First-principles data

Compound	Case	Functional	Nearest-neighbour distance from adsorbate Ru to surface Ru [Å]	Maximum Ru-C bond length within the adsorbate [Å]	d_max(C-C) within the adsorbate [Å]
Ru(chd) adsorbed on Ru(0001) precovered with 7.5 CO per nm²	1.59 nm² cell, chd: 1,3-cyclohexadiene	rev-vdW-DF2	2.33	2.25	1.55